formula, space group, case, method, remark, result
MnCu2P, I41/amd, -, PBE, -, highest spin moment of any atom 2.960 Bohr magnetons
ScNbGe2, Amm2, -, PET-OMat-S (machine-learned potential), -, cell volume per atom 18.2 Å3/atom
AsSbSeTe2, R3m, -, HSE06@PBE, "doubtful: the step to a band edge, which was taken from another method's bands, may not hold here", calculated bandgap 0.25 eV
RuRhAl2, P4/mmm, at 12 GPa, r2SCAN, -, average DOS within approximately ±0.2 eV of the Fermi level 0.334 states/eV per atom; average Fermi velocity 6.530 10⁵ m/s